{"formula": "amorphous In-Zn-O with In:Zn = 1:5", "case": "O atom (of those within 4 Å) whose 1s level changes most at interstitial H (charge -1)", "xc": "HSE06 ΔSCF on r2SCAN geometries", "remark": "not checked against measurements; a learned potential made the glass; without the cell's charged background, about 0.2 eV higher per unit of positive charge; most sites probably have a lower form", "core-level O 1s binding-energy shift (relative to its element's mean in the defect-free film, mean over 8 sites) [eV]": -0.15, "core-level O 1s binding-energy shift (relative to its element's mean in the defect-free film, lowest of 8 sites) [eV]": -0.50, "core-level O 1s binding-energy shift (relative to its element's mean in the defect-free film, highest of 8 sites) [eV]": 0.41}
{"formula": "In2O3 in the amorphous state", "case": "O atom (neighbours In at 2.03 Å (which has 5 O), In at 2.21 Å (5 O), In at 2.29 Å (6 O), In at 2.29 Å (6 O); 2.66 Å from the defect) at an O vacancy holding one H (charge +1; as H on metal; the missing O was bonded to 4 In; nearest metals In at 1.9 Å, In at 2.2 Å, In at 2.3 Å, In at 2.5 Å and In at 3.7 Å)", "xc": "LAK ΔSCF on r2SCAN geometries", "remark": "not checked against measurements; a learned potential made the glass; without the cell's charged background, about 0.2 eV higher per unit of positive charge", "core-level O 1s binding-energy shift (relative to its element's mean in the defect-free film) [eV]": 0.58}
{"formula": "HfO2/SiO2 doped with La on (001)-oriented Si", "case": "O atom (bonded to 1 Si at 1.59 Å and 1 Hf at 1.99 Å with an angle of 140°; 2.5 Å into the amorphous SiO2 from the SiO2/HfO2 interface nearest the channel's lower face) in a stack", "xc": "PBEsol ΔSCF on HSE06 geometries", "remark": "atoms' shifts narrowly missed their lab check; one small model of the interface", "core-level O 1s binding-energy shift (relative to the mean line inside the amorphous SiO2 on the channel's upper face) [eV]": -1.64, "initial-state part of the O 1s shift (relative to the mean line inside the amorphous SiO2 on the channel's upper face) [eV]": -1.08, "final-state (screening) part of the O 1s shift (relative to the mean line inside the amorphous SiO2 on the channel's upper face) [eV]": -0.56}
{"formula": "low-density a-InGaZnO4 model with ρ = 5.53 g·cm⁻³", "case": "O atom (of a hydroxyl; neighbours Zn at 1.96 Å (which has 5 O), In at 2.12 Å (4 O); H at 0.967 Å; 0.97 Å from the defect) at interstitial H (charge -1; as a hydroxyl; nearest metals Zn at 2.4 Å, Ga at 2.5 Å, In at 2.5 Å, In at 2.8 Å and Ga at 3.2 Å)", "xc": "LAK ΔSCF on r2SCAN geometries", "remark": "a learned potential made the glass; metals trap two of the electrons, and in HSE06 such forms are almost never as stable as charge +1; includes a lasting rearrangement of the glass; without the cell's charged background, about 0.2 eV higher per unit of positive charge", "core-level O 1s binding-energy shift (relative to its element's mean in the defect-free film) [eV]": 1.10}